Simulation summary

DFT-r2SCAN predicts that substitutional Co on the Be site in bromellite (BeO) has a Bader charge on Co for defect charge state q = +1 of 1.62 e, a Bader charge on Co for defect charge state q = 0 of 1.27 e, a Bader charge on Co for defect charge state q = -1 of 0.73 e, a Bader charge on Co for defect charge state q = -2 of 0.06 e and a Bader charge on Co for defect charge state q = -3 of -0.74 e. DFT-r2SCAN gives substitutional Co on the Ge site in zinc blende Ge$_{0.5}$Si$_{0.5}$ a Bader charge on Co for defect charge state q = +1 of -0.55 e, a Bader charge on Co for defect charge state q = 0 of -0.52 e and a Bader charge on Co for defect charge state q = -2 of -0.77 e. DFT-r2SCAN gives a Co interstitial defect in 4H-SiC a Bader charge on Co for defect charge state q = +3 of 0.50 e, a Bader charge on Co for defect charge state q = +2 of 0.40 e, a Bader charge on Co for defect charge state q = +1 of 0.30 e, a Bader charge on Co for defect charge state q = 0 of -0.09 e and a Bader charge on Co for defect charge state q = -1 of -0.39 e. r2SCAN+rVV10 predicts that a top Co atom (originally bonded to 5 Cl) carrying 1 DME (DME = 1,2-dimethoxyethane) on CoCl$_{2}$ (10$\bar{1}$4) (A = 1.49 nm² per surface cell) has an atomic charge of Co from Bader analysis of 1.26 e, a sum of the Bader charges of the ligands of 0.05 e, an outward movement of the Co atom of 0.18 angstrom, a shortest Co-surface bond distance, d$_{min}$ of 2.37 angstrom and a remaining surface coordination of the Co atom, ligands excluded of 5. DFT-r2SCAN gives a Co interstitial defect in anosovite-type Ta$_{3}$N$_{5}$ a Bader charge on Co for defect charge state q = +4 of 1.17 e, a Bader charge on Co for defect charge state q = +3 of 1.09 e, a Bader charge on Co for defect charge state q = +1 of 0.75 e and a Bader charge on Co for defect charge state q = 0 of 0.56 e. r2SCAN+rVV10 predicts that the added Co atom (originally bonded to 3 Co) carrying 2 Cl on Co(0001) (one adatom) (A = 1.31 nm² per surface cell) has an atomic charge of Co from Bader analysis of 0.52 e, a sum of the Bader charges of the ligands of -1.16 e, an outward movement of the Co atom of 0.08 angstrom, a shortest Co-surface bond distance, d$_{min}$ of 2.28 angstrom and a remaining surface coordination of the Co atom, ligands excluded of 4. DFT-HSE06 gives Co substituting for S in free-standing monolayer 2H-WS$_{2}$ (remark: such sites, shapes and spins missed their lab check) a Bader partial charge on the Co atom, cell charge -1 of 0.25 e. DFT-r2SCAN predicts that substitutional Co on the Sn site in cassiterite (SnO$_{2}$) (remark: this charge state isn't settled) has a Bader charge on Co for defect charge state q = -1 of 1.76 e. DFT-r2SCAN gives substitutional Co on the Zn site in ZnSe a Bader charge on Co for defect charge state q = 0 of 0.84 e and a Bader charge on Co for defect charge state q = -1 of 0.54 e. DFT-r2SCAN predicts that substitutional Co on the In site in ordered In$_{0.125}$Al$_{0.875}$N (Cm) (ordered alloy) (remark: this charge state isn't settled) has a Bader charge on Co for defect charge state q = +1 of 1.45 e. DFT-r2SCAN gives Co on Ga's site in wurtzite GaN (P63mc) (remark: this charge state isn't settled) a Bader charge on Co for defect charge state q = +1 of 1.46 e. DFT-HSE06 predicts that Co interstitial within a freestanding 1T-PtSe$_{2}$ monolayer (remark: such sites, shapes and spins missed their lab check) has a Bader partial charge on the Co atom, cell charge -1 of 0.88 e. DFT-r2SCAN predicts that substitutional Co on the Zr site in monoclinic ZrO$_{2}$ (remark: this charge state isn't settled) has a Bader charge on Co for defect charge state q = 0 of 1.67 e. DFT-r2SCAN gives substitutional Co on the Cu site in Cu$_{2}$O (Pn$\bar{3}$m) a Bader charge on Co for defect charge state q = +1 of 0.89 e and a Bader charge on Co for defect charge state q = 0 of 0.67 e. r2SCAN+rVV10 gives substitutional Co on the Mo site in molybdenite (MoS$_{2}$) (P6$_{3}$/mmc) (remark: this charge state isn't settled) a Bader charge on Co for defect charge state q = +1 of 0.70 e and a Bader charge on Co for defect charge state q = -1 of 0.81 e. r2SCAN+rVV10 gives substitutional Co on the B site in h-BN (P6$_{3}$/mmc) (remark: this charge state isn't settled) a Bader charge on Co for defect charge state q = 0 of 1.22 e. r2SCAN+rVV10 gives interstitial Co in 2H-WSe2 (P63/mmc) a Bader charge on Co for defect charge state q = +1 of 0.54 e, a Bader charge on Co for defect charge state q = 0 of 0.33 e and a Bader charge on Co for defect charge state q = -1 of 0.19 e.